When NH2NH adsorbed on Mo(110) already carrying 8.0 O adatoms per square nanometre (lateral cell area: 1.12 nm²) is calculated with rev-vdW-DF2, the nearest-neighbour N_ads–Mo_surf distance is 2.13 Å, the d(N–H) in the adsorbate is 1.03 Å and the N-N bond length of the adsorbed species is 1.44 Å.